| crystal | space group | system | theory | remark | result |
|---|---|---|---|---|---|
| BaScSn(100) surface | P4/nmm | 12.4 Å film | GGA-PBEsol | - | density of states within about 0.2 eV of the Fermi level 1.374 states/eV per atom |
| MnFe2CoNi2 | P4/mmm | (110) surface, 6.9 Å film | LDA | doubtful | density of states within about 0.2 eV of the Fermi level 1.179 states/eV per atom |
| HfMoO4 | Cmmm | (100) surface, 13.4 Å film | r²SCAN | - | density of states within about 0.2 eV of the Fermi level 0.297 states/eV per atom; spin polarisation near the Fermi level 100 %; largest spin moment on one atom 1.346 μB |
| Zr4GaSi(101) surface | P4/mcc | 8.3 Å film | GGA-PBEsol | - | density of states within about 0.2 eV of the Fermi level 0.944 states/eV per atom |
| Ti3Ni5 | P4/mmm | - | vdW-DF3-opt2 | - | density of states within about 0.2 eV of the Fermi level 0.642 states/eV per atom |
| NiIn3(100) surface | P42/mnm | 6.8 Å film | HSE | - | density of states within about 0.2 eV of the Fermi level 0.541 states/eV per atom |
| PdAuIn4 | P4/mmm | (101) surface, 7.4 Å film | r²SCAN | - | density of states within about 0.2 eV of the Fermi level 0.382 states/eV per atom |
| MgZr(100) surface | P4/nmm | 9.2 Å film | r2SCAN+SOC | - | density of states within about 0.2 eV of the Fermi level 1.010 states/eV per atom |